DFT results

formula  system  method  remark  quadrupole coupling C_Q of ¹⁷O [MHz]
amorphous InGaZnO4 of low density (5.53 g/cm³)  O atom (bonded to 1 In, 1 Ga and 1 Zn at 1.80 to 2.12 Å), defect-free, quenched sample 5  LAK on r2SCAN geometries  such values missed their lab check; a learned potential made the glass; the sign means little, as η is near 1  -3.04